Computed values

formula & space group & theory & remark & result \\
\hline
Hf3CN2 & Immm, orthorhombic & rev-vdW-DF2 & doubtful: it includes the strain energy of another functional's geometry & enthalpy of formation -1.71 eV per atom \\
FeCoPdIr & Pmmm, orthorhombic & revPBE & - & net spin moment 1.26 Bohr magnetons per atom \\